DFT results

[r2SCAN] rhenium (#194), cleavage along the (10-10) plane, cut between atomic planes 1.59 Å apart (remark: in r2SCAN the structure is unstable, or nearly so, even before it's strained): rigid separation energy (at a rigid opening of 0.15 Å) = 0.220 J/m², rigid separation energy (at a rigid opening of 0.3 Å) = 0.733 J/m², rigid separation energy (at a rigid opening of 0.45 Å) = 1.354 J/m², rigid separation energy (at a rigid opening of 0.5 Å) = 1.562 J/m², rigid separation energy (at a rigid opening of 0.6 Å) = 1.978 J/m², rigid separation energy (at a rigid opening of 0.8 Å) = 2.780 J/m²
[r2SCAN] copper (#225), cleavage fracture along a (100) sheet of He_i defects, 3.92 He per nm² or 1 per 4 primitive cells of the plane, neutral cell, cut between atomic planes 1.79 Å apart: rigid separation energy (at a rigid opening of 2.2 Å) = 1.801 J/m², rigid separation energy (rigidly separated, far apart) = 2.039 J/m²
[r2SCAN] molybdenum (#229), (100) cleavage through a layer of substitutional La on Mo sites, 2.52 La per nm² or 1 per 4 primitive cells of the plane, neutral cell, cut between atomic planes 1.58 Å apart (remark: r2SCAN probably overstates the clean faces' magnetism): rigid separation energy (at a rigid opening of 0.25 Å) = 0.358 J/m², rigid separation energy (at a rigid opening of 0.45 Å) = 0.922 J/m², rigid separation energy (at a rigid opening of 0.65 Å) = 1.567 J/m², rigid separation energy (at a rigid opening of 0.9 Å) = 2.366 J/m², rigid separation energy (at a rigid opening of 1.4 Å) = 3.669 J/m², rigid separation energy (at a rigid opening of 2.2 Å) = 4.933 J/m²
[r2SCAN] tantalum mononitride (#189), cleavage along the (11-20) plane, ε-phase structure, cut between atomic planes 1.58 Å apart, with N outermost on one side and Ta on the other (remark: r2SCAN probably overstates the clean faces' magnetism): rigid separation energy (at a rigid opening of 1.05 Å) = 4.638 J/m², rigid separation energy (at a rigid opening of 1.4 Å) = 5.566 J/m², rigid separation energy (at a rigid opening of 1.9 Å) = 6.087 J/m², rigid separation energy (at a rigid opening of 2.6 Å) = 6.329 J/m², rigid separation energy (at a rigid opening of 3.6 Å) = 6.436 J/m², rigid separation energy (rigidly separated, far apart) = 6.510 J/m²